Compound; Space group; System; Theory; Result
Mo2W2S7Se; Pm, #6; -0.8% biaxial strain in the (001) plane; r2SCAN+D3(BJ); "longest distance from S to its first shell of neighbours 2.407 Å; strain normal to the (001) plane 0.303 %"
MnCdSSe; Cm, #8; -1% biaxial strain in the (001) plane; PBEsol; "longest distance from S to its first shell of neighbours 2.539 Å; strain normal to the (001) plane 1.275 %"
CdAu4K2S4; Ibam, #72; +1.5% biaxial strain in the (010) plane; PBE; longest distance from S to its first shell of neighbours 2.329 Å
MoW2S9; Cmmm, #65; -; PBE; longest distance from S to its first shell of neighbours 2.360 Å